Compound & System & Theory & Remark & Potential energy relative to the slab at rest and the projectile at infinity [eV] \\
\hline
β-Si$_3$N$_4$(0001) slab carrying 6.0 OH and 6.0 NH per square nanometer & one impact of a neutral 50 eV Ar atom, incident along the normal, on a line that passes 1.51 Å from H 1.1 Å above the top and 0.44 Å from H 0.5 Å above the top, slab at 0 K, at the moment of the greatest force on the projectile & r²SCAN+rVV10 on r²SCAN geometries & not checked against measurements; one trajectory, not a mean & 15.32 \\
amorphous SiO$_2$ grafted with 4.1 Si-CH$_3$ per nm² & one impact of a neutral 25 eV Ar atom, incident along the surface normal, on a trajectory passing 1.54 Å from the O atom 3.2 Å below the top and 1.40 Å from the O atom 5.8 Å below the top, substrate at 0 K, at the moment of maximum force on the projectile & HSE06 on r²SCAN geometries & not checked against measurements; one trajectory, not a mean; a learned potential made the glass & 14.75 \\
molybdenum (110) with 0.5 monolayer of adsorbed oxygen in threefold hollow sites, forming a (2×1) superstructure & one impact of a neutral 50 eV Ar atom, along the surface normal, aiming point 0.1 Å from the uppermost Mo atom, trajectory missing O 1.1 Å above the top by 1.77 Å and O 1.1 Å above the top by 1.78 Å, 0 K slab, at the instant of maximum force on the projectile & r²SCAN & not checked against measurements; one trajectory, not a mean & 34.90 \\
hydroxylated monoclinic HfO$_2$($\bar{1}$11) with 2.3 singly coordinated and 2.3 bridging OH per nm², after OH-for-Cl exchange at 3.1 per nm² & one impact of a neutral 50 eV Ar atom, θ = 0°, aim point 0.1 Å from the topmost Hf atom, impact parameters 1.87 Å to O at the top and 0.10 Å to Hf at 1.0 Å below the top, T = 0 K, at peak force on the projectile & RPBE on r²SCAN geometries & not checked against measurements; the pseudopotentials make the closest collision's repulsion too high; one trajectory, not a mean & 41.43 \\
bare Si(100), with buckled dimers (p(2×2)) & one impact of a neutral 12 eV H atom, incident along the normal, on a line that passes 1.79 Å from Si at the top and 0.84 Å from Si 1.4 Å below the top, slab at 0 K, at the moment of the greatest force on the projectile & r²SCAN+rVV10 on r²SCAN geometries & not checked against measurements; one trajectory, not a mean & 2.37 \\
freestanding 1LG & one impact of a neutral 25 eV Xe atom, incident along the normal, aimed at a point 0.1 Å from the highest C atom, on a line that passes 0.10 Å from C at the top and 1.36 Å from C at the top, slab at 0 K, at the moment of the greatest force on the projectile & PBEsol on r²SCAN geometries & not checked against measurements; one trajectory, not a mean & 8.09 \\